## h-BN (space group P63/mmc), interstitial H, at the measured lattice, charge -1, atom: B with 1 H at 1.21 Å and 3 N at 1.54 Å, 1.2 Å from the defect
HSE06 ΔSCF on r2SCAN geometries results
remark: such values missed their lab check, which had only other elements
B 1s binding energy shift with respect to the pristine bulk: -2.80 eV

## α-quartz SiO2(0001) with 9.7 geminal silanols per nm², B atom (bonded to 3 F, and to O of the surface) of intact adsorbed BF3, coverage 0.70 per nm²
PBEsol ΔSCF on r2SCAN+rVV10 geometries results
remark: not checked against measurements
B 1s binding energy shift relative to B bonded to 3 F in gas-phase BF₃: -2.61 eV